Simulation summary

| Crystal | System | Method | Remark | Δμ_spin of the ferromagnetic slab (coated − uncoated) [μB per molecule] |
|---|---|---|---|---|
| bare Ni(111) substrate | ordered monolayer of the phosphonic acid C2H7O3P (R-PO(OH)2 → RPO3H* + ½ H2, R = ethyl), 3.85 molecules/nm², 1 per cell | r2SCAN+rVV10 on rev-vdW-DF2 geometries | not checked against measurements; uncertain by about 0.2 μB | 0.2 |